At the rigid-ion Morse (force field) level, MgZnO₂ (Cm) (Cm order with 44% unlike pairs) shows an energy difference ΔE with respect to the Cm arrangement having 56% dissimilar-atom pairs of 0.517 meV atom⁻¹. According to r2SCAN, GaAlN₂ (Cm) (Cm order with 44% unlike pairs) (remark: doubtful: it includes the strain energy of another functional's geometry) has an energy difference ΔE with respect to the Cm arrangement having 56% dissimilar-atom pairs of 2.837 meV atom⁻¹.